formula, case, method, remark, "Si 2p3/2 core ionization energy (relative to the vacuum level of the surface with no adsorbate, calibrated using one experimental peak) [eV]", ΔEB(Si 2p3/2) relative to the substrate line [eV]
Si(100)-(2×1) with the dangling bond of every dimer atom saturated by one H, "surface Si atom (bonded to 3 Si, and to O of the adsorbate; 2.6 Å below the adsorbate-free surface's top heavy atom; one of 3 alike) beside reacted RuO4 (split into O2Ru (on Si) and 2 × O (on Si)), adsorbed at an areal density of 0.85/nm²", HSE06 ΔSCF on r2SCAN+rVV10 geometries, "its lab check passed, but had no case like this; other products may be lower", 104.62, 0.71